LaAlGe2 [Cmcm] / r2SCAN+SOC / density of states within about 0.2 eV of the Fermi energy: 0.344 states/eV per atom
chalcopyrite-type CuPN2, Sc_{Cu} center, site fraction 1/8 / SevenNet-l3i5+D3(BJ) (machine-learned potential) / substitution energy E_sub: -2.9 eV